Simulation summary

[RPBE] Ge at the fcc Ir Σ5 (310)[001] symmetric tilt GB, Γ = 1/0.94 atoms/nm² (remark: the same calculation in r2SCAN missed its lab check): impurity segregation energy from substitutional solution in bulk iridium, energetically most favourable site (negative if bound) = -0.79 eV